DFT results

[r²SCAN+U+rVV10] TlVSbCl6 in P312: calculated VBM–CBM gap = 2.33 eV
[GW (G0W0 from r²SCAN)] wurtzite-derived Mg2SbN3: calculated VBM–CBM gap = 3.08 eV
[r2SCAN] Sr12Au6Sn in Im-3: calculated VBM–CBM gap = 0.00 eV
[HSE06] KFeCr2O8 in C2/m: calculated VBM–CBM gap = 3.14 eV
[HSE06] Li2ZnHfO4 in I-4m2: calculated VBM–CBM gap = 4.48 eV
[HSE06] CoPO4 in P21: calculated VBM–CBM gap = 3.00 eV
[HSE06] Ca2Mn3O8 in C2/m: calculated VBM–CBM gap = 3.34 eV
[r2SCAN] YCuAs2 in I4/mmm: calculated VBM–CBM gap = 0.00 eV
[HSE06] CsLaFe4P4 in P4/mmm: calculated VBM–CBM gap = 0.00 eV
[HSE06] Na2S2O3 in P2_1/c: calculated VBM–CBM gap = 5.69 eV
[HSE06] Ni2Te in P-3m1: calculated VBM–CBM gap = 0.00 eV
[r2SCAN] HgCrTeO6 in C2/c: calculated VBM–CBM gap = 0.93 eV
[HSE06] NaEu2Te3 in C2/c: calculated VBM–CBM gap = 0.00 eV
[HSE06] GaRhO3 in R-3: calculated VBM–CBM gap = 3.35 eV
[HSE06] Ce3NpO8 in R-3m: calculated VBM–CBM gap = 1.91 eV
[HSE06] Mg30CoMnO32 in P4/mmm: calculated VBM–CBM gap = 3.83 eV
[HSE06] Fr2NaAt in P4/mmm: calculated VBM–CBM gap = 0.00 eV
[HSE06] Rb2Cd2BiAs in P4mm: calculated VBM–CBM gap = 0.38 eV
[r2SCAN] LiUAsN in P4/nmm: calculated VBM–CBM gap = 0.00 eV
[HSE06] Li2NpSnBr8 in P-1: calculated VBM–CBM gap = 1.78 eV
[HSE06] Ba3Bi2WO9 in P-3c1: calculated VBM–CBM gap = 2.76 eV
[HSE06] LiSmGe in P-62m (remark: 4f levels left out): calculated VBM–CBM gap = 0.00 eV
[HSE06] AgFeP2O7 in P2_1/c: calculated VBM–CBM gap = 3.42 eV
[GW (G0W0 from r²SCAN)] CdZnTe2 in R3m: calculated VBM–CBM gap = 1.94 eV